Computed values

Q: What does LDA give for AuAg5Zn6 (No. 65)?
A: The density of electronic states g(E) within roughly 0.4 eV on either side of the Fermi level is 0.238 states/eV per atom.

Q: What does r2SCAN give for Mg2AgGaSe2S2 (No. 42)?
A: The conduction-band effective mass is 0.21 m₀.

Task: estimate the HSE06 result for Hf4Ti3N7 (No. 160).
Answer: formation energy from the elements -1.76 eV atom⁻¹

Task: estimate the PBEsol result for a slab model of the (110) surface of TiTa2Ru4Al (≈9 Å thick, Al → Ag substitution at the outermost Al sites).
Answer: work function φ 4.78 eV

Task: estimate the EAM (force field) result for PdNi7 (No. 123).
Answer: bulk modulus B 167 GPa

Q: What does SevenNet-l3i5 (machine-learned potential) give for the neutral Au vacancy (V_{Au}) in Pt5AuZn2 (No. 55) (32-atom host supercell, chemical potentials taken from the elemental phases)?
A: The ΔEf is 1.01 eV.

Q: What does PBEsol give for HfGa2 (No. 65)?
A: The density of electronic states g(E) within roughly 0.2 eV on either side of the Fermi level is 0.310 states/eV per atom.

Q: What does HSE06 give for SiGe(010) surface (No. 11) (3.9 Å thick hydrogen-passivated film)?
A: The E_vac − E_CBM is 2.56 eV.

Task: estimate the r2SCAN-L result for a neutral Te vacancy (next to 1 Bi, 3 In and 2 Sb) in In2BiSbTe4 (P2/m) (32-atom cell, from the pure elements) (remark: doubtful: it includes the strain energy of another functional's geometry).
Answer: ΔEf 0.82 eV

Q: What does HSEsol give for CuGaOS (No. 14)?
A: The computed bandgap is 1.09 eV.

Q: What does r2SCAN give for LaYAu4(101) surface (No. 123) (10.4 Å thick film)?
A: The work function φ is 4.27 eV.

Q: What does SevenNet-l3i5 (machine-learned potential) give for Fe5Ir (No. 65)?
A: The lowest q = 0 optical phonon frequency ν_opt (minus sign if imaginary) is 82.24 cm⁻¹.

Task: estimate the MACE-MPA-0 (machine-learned potential) result for Au2Cu(010) surface (No. 62) (8.0 Å thick film).
Answer: surface formation energy 0.94 J/m²

Q: What does HSE06 give for In substituting for Mn in Heusler MnCo2Si (Fm-3m) (1 in 8) (remark: doubtful: it includes the strain energy of another functional's geometry)?
A: The substitution energy is 2.32 eV.

Q: What does HSE06 give for Mg3Hg2Se5(100) surface (No. 119) (4.3 Å thick film)?
A: The computed Eg^dir is 2.365 eV.

Task: estimate the PBEsol result for Au at the Cu position (Au_{Cu}) in CuIn5 (No. 140) (1/4 substitution).
Answer: unit-cell parameter a 6.933 angstrom, lattice parameter c 11.54 angstrom, average distance from the impurity site to the 10 nearest atoms 2.963 angstrom and per-atom volume change ΔV/V0 1.351 %

Task: estimate the r2SCAN result for CoPd2NiGe8 (No. 5).
Answer: density of electronic states g(E) within roughly 0.4 eV on either side of the Fermi level 0.344 states/eV per atom and enthalpy of mixing ΔH_mix from the C2 end members Co3NiGe8 and Pd3NiGe8 20.00 meV/atom

Q: What does PET-OMat-S (machine-learned potential) give for Ni3In (I4/mmm) (remark: without LO-TO splitting)?
A: The top zone-centre optical mode is 251 cm⁻¹.

Q: What does HSE03 give for AgInBi (No. 216) (remark: doubtful)?
A: The density of electronic states g(E) within roughly 0.2 eV on either side of the Fermi level is 0.546 states/eV per atom and the mean magnitude of the group velocity on the Fermi surface is 8.896 10⁵ m/s.

Task: estimate the r2SCAN+D3(BJ) result for Cl substituting for Br (site 2 of 2) in Te2Br (Pnma) (1 in 16).
Answer: substitution energy -0.13 eV

Task: estimate the HISS result for a slab model of the (110) surface of Cs2Ga2As2O (~8 Å thick, indexed on the ordered crystal's axes).
Answer: E_vac − E_CBM 1.36 eV

Q: What does HSE06 give for LiInSi2O6 clinopyroxene(001) surface (10.1 Å thick film)?
A: The E_vac − E_VBM is 7.17 eV.

Q: What does HSE06 give for Zr4AsSe2S3 (No. 12) (remark: doubtful: it includes the strain energy of another functional's geometry)?
A: The enthalpy of mixing ΔH_mix from the C2/m end members Zr4AsSe5 and Zr4AsS5 is -6.253 meV/atom.

Q: What does r2SCAN give for Ta2Mo3(0001) surface (No. 166) (18.5 Å thick film)?
A: The density of electronic states g(E) within roughly 0.2 eV on either side of the Fermi level is 0.670 states/eV per atom.

Task: estimate the HSE06 result for Na at the Ag position (Na_{Ag}) in chalcopyrite silver aluminium telluride (1/8 substitution).
Answer: computed largest energy gap near the Fermi level 2.164 eV and computed E_gap (HOMO-LUMO) 2.164 eV
As measured, undoped AgAlTe2 (chalcopyrite, I-42d) has a band gap of 2.27 eV (300 K).

Task: estimate the r2SCAN result for a neutral Sc-on-Rh antisite in Sc5Rh2Au (Fmmm) (32-atom cell).
Answer: density of electronic states g(E) within roughly 0.4 eV on either side of the Fermi level 0.983 states/eV per atom

Task: estimate the PBEsol result for Ti substituting for Ta in Ta3Ir (Pm-3n) (1 in 24) (remark: doubtful).
Answer: substitution energy -0.27 eV

Q: What does r2SCAN give for a 2D form of CoCl3 (cobalt trichloride)?
A: The E_vac − E_VBM is 7.21 eV.

Q: What does r2SCAN give for Pb5S3Se2(110) surface (No. 139) (9.0 Å thick film)?
A: The E_vac − E_CBM is 3.42 eV.

Task: estimate the SOGGA result for ZrNbAlC(11-20) surface (No. 187) (4.8 Å thick film) (remark: doubtful: it includes the strain energy of another functional's geometry).
Answer: surface formation energy 2.54 J/m²

Task: estimate the PBEsol+DMFT result for neutral Rh on the Ti site (Rh_{Ti}) (next to 8 Ti) in Ti5Rh3 (No. 229) (32-atom supercell).
Answer: long-time d-shell moment in the paramagnet (maximum over sites) 0.386 μ_B and maximum short-time (τ = 0) d-shell moment 1.717 μ_B

Task: estimate the HSE06 result for B at the C position (B_{C}) (5-fold site) in calcium acetylide-III (No. 12) (1/16 substitution) (remark: doubtful: it includes the strain energy of another functional's geometry).
Answer: substitution energy 2.70 eV